DFT results

- amorphous Al2O3 bearing 7.2 fluorine atoms per square nanometer, O atom (bonded to Ru; one of 3 alike) of intact adsorbed RuO4, at a coverage of 0.90/nm²: r2SCAN on r2SCAN+rVV10 geometries (remark: one small patch, and a learned potential made the glass; the surface is metastable, as it has a lower form) highest minus lowest initial-state O 1s core-level shift (CLS) among like atoms 0.12 eV